DFT results

compound; case; theory; remark; result
hydroxylated w-ZnO(0001) with a bridging OH coverage of 5.6 nm⁻²; "Sn atom (in I3Sn; bonded to 3 I, and to 2 O of the surface) of the adsorbed product of the step O-H* + SnI4 → O-SnI3* + HI, coverage 0.92 × 10¹⁴ cm⁻²"; HSE06 ΔSCF on r2SCAN+rVV10 geometries; "not checked against measurements; the slab has an unscreened polarization field; the product may have lower forms; less sure, as electrons probably drifted into a level that the hole pulls down"; core-level Sn 3d5/2 binding-energy shift (relative to Sn bonded to 4 I in gaseous SnI4) -3.36 eV
bare rutile SnO2(110); "surface Sn atom (bonded to 5 O, and to O of the adsorbate; 1.4 Å below the adsorbate-free surface's top heavy atom; one of 2 alike) beside reacted acetylacetone (enol) (split into C5H7O2 (on Sn) and H (on O)), coverage 0.78 per nm²"; r2SCAN ΔSCF on r2SCAN+rVV10 geometries; "its lab check passed, but had no case like this; other products may be lower"; "core-level Sn 3d5/2 binding-energy shift (relative to the substrate's own line) 0.19 eV; initial-state part of the Sn 3d5/2 shift (relative to the substrate's own line) 0.08 eV; final-state (screening) part of the Sn 3d5/2 shift (relative to the substrate's own line) 0.11 eV"